## A15 AlNb3, Sn replacing Al, 1 in 8
GGA-PBEsol results
mean density of states in a window of roughly ±0.4 eV centred on EF: 1.240 states/eV per atom

## zinc-blende Sn0.5Ge0.5
GGA-PBEsol results
mean density of states in a window of roughly ±0.4 eV centred on EF: 0.062 states/eV per atom